First-principles data

When the (110) surface of orthorhombic tridymite (silica) (C222_1, orthorhombic) (13.2 Å thick layer) is calculated with HSE06@PBE, the computed energy band gap is 3.48 eV. Experiment gives bulk SiO2 (phase not stated) a band gap of 9.0 eV (indirect).